SrAu2SiS3Se [P1] by rev-vdW-DF2 -> harmonic mean of the directional hole effective masses 0.426 m_e
AlO₆ScY₂ [C2/m, no. 12] by GGA-PBEsol -> harmonic mean of the directional hole effective masses 1.036 m_e, G_VRH 76.82 GPa, E_VRH 201.9 GPa, ν_VRH 0.314, polycrystalline longitudinal sound velocity 7.424 km/s
Al₄AsNPSb [I-4, no. 82] by MN15-L -> harmonic mean of the directional hole effective masses 0.832 m_e
In₂KLiSe₄ [I-4, no. 82] by PBEsol+D3 (remark: doubtful) -> harmonic mean of the directional hole effective masses 0.748 m_e
BiNaSeTe [R3m, no. 160] by mBEEF (remark: doubtful) -> harmonic mean of the directional hole effective masses 0.671 m_e
AlGa2B2P5 [Imm2] by GGA-PBEsol (remark: doubtful: the gap is so narrow that the bands may be inverted) -> harmonic mean of the directional hole effective masses 0.413 m_e
Ba₂S₃Sr [P-3m1, no. 164] by GLLB-SC -> harmonic mean of the directional hole effective masses 0.693 m_e
BeMgSe₂Te₄Zn₄ [Cm, no. 8] by AM05 -> harmonic mean of the directional hole effective masses 0.283 m_e, mixing energy relative to BeZn₂SeTe₂ and MgZn₂SeTe₂ in the Imm2 structure 3.527 meV per atom
PRhZr [F-43m, no. 216] by mBJ -> harmonic mean of the directional hole effective masses 0.364 m_e
Rb2SrOsO6 [Fm-3m] by GGA-PBEsol (remark: doubtful) -> harmonic mean of the directional hole effective masses 2.817 m_e
Ba3STe2 [P-3m1] by r²SCAN -> harmonic mean of the directional hole effective masses 0.510 m_e, G_VRH 19.87 GPa, E_VRH 50.01 GPa, C11 58.72 GPa, C12 19.64 GPa
AuBr₆Cs [R-3, no. 148] by GGA-PBEsol (remark: doubtful) -> harmonic mean of the directional hole effective masses 1.725 m_e